{"formula": "diffusion of the Si vacancy along the coincidence interface of Pnma NiSi(010) with two sheets of graphene", "case": "matched at 4:21 surface cells, rotated by 12.6°, graphene strained by 2.4% and 1%", "xc": "rev-vdW-DF2", "remark": "the same calculation in r2SCAN missed its lab check; an idealized interface", "segregation energy relative to the same defect in bulk NiSi (negative = favourable) [eV]": -1.20}
{"formula": "aqueous Ge-Si scission with OH⁻ as the etching species (GeH(GeH₃)(SiH₃)-SiH₃ cluster for SiGe)", "case": "3 further explicit waters, etchant at 1 mol/L, direct path with no adduct", "xc": "PBE0-D3(BJ)/SMD//B3LYP-D4", "remark": "this method missed its lab check; no saddle was found, so a constrained structure stands in for it", "first-step Gibbs energy barrier relative to the infinitely separated reactants (Ge–O bond making, Ge–Si bond breaking and H transfer, 25 °C) [kJ mol⁻¹]": 132.1}
{"formula": "wurtzite Al0.75Sc0.25N with In on 4.17% of the cation sites", "case": "stress-free, one quasi-random Al34Sc12In2N48 cell, single domain", "xc": "DFT-HSE06", "remark": "not checked against measurements", "e33 [C/m²]": 2.13, "e31 [C/m²]": -0.69, "e15 [C/m²]": -0.28, "effective piezoelectric stress coefficient e31,f of a clamped film [C/m²]": -1.77}
{"formula": "amorphous In-Ga-Zn-O (In:Ga:Zn = 4:2:3)", "case": "In atom (bonded to 5 O; 2.97 Å from the defect) at an O vacancy (charge +2; the missing O was bonded to 1 In, 1 Ga and 1 Zn; nearest metals Zn at 2.1 Å, Ga at 2.4 Å, In at 2.5 Å, In at 3.0 Å and Zn at 3.0 Å)", "xc": "LAK on r2SCAN geometries", "remark": "such values missed their lab check, which had only other elements; a learned potential made the glass; the sign means little, as η is near 1", "¹¹⁵In quadrupolar coupling constant C_Q [MHz]": 273}